Simulation summary

With LDA, we obtain for BrClOOs (space group C2/c) a volume of 18.1 Å³/atom.